DFT results

Within bond-order (force field), ZnTe is found to have a bulk modulus B of 58 GPa. In experiments on ZnTe (F-43m), the bulk modulus is 51 GPa (zincblende).

Within WC, a neutral Sc vacancy (site 1 of 2) in Sc2In3AlN6 in Pm (24-atom cell, from the pure elements) (remark: doubtful: it includes the strain energy of another functional's geometry) is found to have a formation energy E_f of 8.89 eV.

Within r2SCAN, ZnMgGeS4 in Imma is found to have a V/N of 19.6 Å³/atom.

A (110) slab of SnAgNi2 in Fm-3m (slab thickness = 6.5 Å) was studied in PET-OMAD-S (machine-learned potential), where its surface energy σ equals 1.26 J/m².